DFT results

[HSE06+D3] rhombohedral GeI3 (space group R-3): unit-cell parameter a = 7.421 angstrom, unit-cell parameter c = 23.45 angstrom, density = 4.039 g/cm³, average nearest-neighbor distance = 2.500 angstrom, shortest I–X distance (X in the first shell) = 2.512 angstrom, largest I–ligand distance in the first coordination shell = 2.512 angstrom
[HSE] tetragonal CaNO2V (space group I4/mcm), keeping the CaTaNO2 lattice (remark: doubtful): computed direct band gap = 0.517 eV
[GGA-PBEsol] trigonal Ag4Co3Cu5 (space group P3m1): B_0 = 156 GPa
[HSE] Ba2GeSe4 (space group P21/m), +3% biaxial strain in the (100) plane: computed direct band gap = 2.538 eV
[PET-OMat-S (machine-learned potential)] cubic MgSn3 (space group Pm-3m) (remark: without LO-TO splitting): highest phonon wavenumber at q = 0 (without LO–TO splitting) = 131 1/cm
[PET-OMAD-S (machine-learned potential)] trigonal Pt2Si3 (space group P-3m1): mean atomic volume = 16 A^3/atom
[rSCAN] tetragonal IrRu2Ti3 (space group I4/mmm), I4/mmm ordering, 56% unlike pairs (remark: doubtful: it includes the strain energy of another functional's geometry): heat of formation = -0.9 eV per atom
[HSE] CaLa2SnO6 (space group R-3): mean atomic volume = 15 A^3/atom
[MACE-MPA-0 (machine-learned potential)] rhombohedral HgPb4S5 (space group R-3m) (remark: without LO-TO splitting): highest phonon wavenumber at q = 0 (without LO–TO splitting) = 254 1/cm
[r²SCAN] orthorhombic GeNiSiTi (space group Pmn2_1): unit-cell parameter a = 3.824 angstrom, b-axis lattice constant = 5.639 angstrom, unit-cell parameter c = 5.050 angstrom, density = 6.321 g/cm³, average nearest-neighbor distance = 2.415 angstrom
[SCAN+rVV10] tetragonal Ca3Hf2S7 (space group I4/mmm): hole effective mass m_h* harmonically averaged over directions = 0.667 m₀
[r²SCAN] triclinic Nb7Ta4 (space group P-1), -0.5% (001) biaxial strain: largest Nb–ligand distance in the first coordination shell = 2.894 angstrom, out-of-plane strain normal to (001) = 0.698 %
[HSE] rhombohedral Co4In3Mn (space group R-3m), +1.5% biaxial (0001) strain at constant perpendicular cell length: mean density of states in a window of roughly ±0.2 eV centred on E_F = 0.511 states/eV per atom, spin polarization P close to the Fermi level = -55.86 %, maximum spin magnetic moment on a single atom = 3.927 μB
[r²SCAN] tetragonal FINa (space group I4/mmm): computed direct band gap = 0.827 eV
[HSE] Mn5Sn2Si (space group Cmmm) (remark: doubtful: it includes the strain energy of another functional's geometry): heat of formation = 0.6 eV per atom
[rVV10] trigonal Mo2S2Se2Te2W (space group P3m1), P3m1 ordering, 8% unlike pairs: heat of formation = -0.5 eV per atom
[r²SCAN] tetragonal BeCu2SiTe4 (space group I-42m): mean atomic volume = 25 A^3/atom
[GGA-PBEsol] Mn3Pt2PdNi6 (space group Pmm2): mean atomic volume = 12 A^3/atom
[PBEsol+SOC] hexagonal BaCo2Ge (space group P6_3/mmc): net spin moment = 0.6 Bohr magnetons per atom
[PBEsol+D3(BJ)] trigonal As3B2Ga3N3Sb (space group P31m), P = 1.5 GPa: mean density of states in a window of roughly ±0.4 eV centred on E_F = 0.214 states/eV per atom
[WC] monoclinic AsCuN2 (space group C2): mean density of states in a window of roughly ±0.4 eV centred on E_F = 0.426 states/eV per atom
[PBEsol+DMFT] tetragonal CuFeRh (space group P4/nmm): largest long-lived d-shell local moment in the paramagnetic state = 2.099 μB, largest instantaneous d-shell magnetic moment = 2.534 μB
[GGA-PBEsol] chalcopyrite CuGaSe2, +0.8% (110) biaxial strain: median ħω of optical transitions = 2.802 eV, strain-induced change in total energy = 1.056 meV atom⁻¹, mean in-plane normal stress in the tension-positive convention = 1.018 GPa
[G0W0+BSE] rhombohedral Cl3Ge (space group R-3), P = 3 GPa: median ħω of optical transitions = 10.82 eV
[GGA-PBEsol] PtTl2F6 (space group P-3m1), -1.5% uniaxial strain along [1-100]: power reflection coefficient at 589 nm = 14.03 %, index of refraction n for 589 nm light = 2.198, extinction coefficient k at 589 nm = 0.003, index of refraction n for 193 nm light = 2.669, extinction coefficient k at 193 nm = 1.090
[HSE] Hg4ZnSeTe4 (space group R3m), +0.5% uniaxial strain along [0001]: computed band gap = 0.0 eV
[DFT-LDA] orthorhombic Mo2Re2TaTi (space group Imm2): mean density of states in a window of roughly ±0.2 eV centred on E_F = 1.154 states/eV per atom
[AM05] tetragonal Hf3In2Ta3 (space group I4mm): computed band gap = 0.0 eV
[GGA-PBEsol] orthorhombic Au2PdTa (space group Pmmn) (remark: doubtful: two programs disagree under PBEsol): index of refraction n for 589 nm light = 4.062
[r²SCAN+D3(BJ)] monoclinic C10H8N2S2 (space group P2_1/c), P = 6 GPa (remark: doubtful): electron band mass = 0.91 m₀
[evGW0@r²SCAN] monoclinic ordered Cd0.6Zn0.4Se0.6Te0.4 (space group Cm), [100] axis strained uniaxially by -0.75%: computed direct band gap = 1.599 eV
[HSE06+D3(BJ)] monoclinic S4Se4Sn3Zr (space group P2/m): computed band gap = 0.9 eV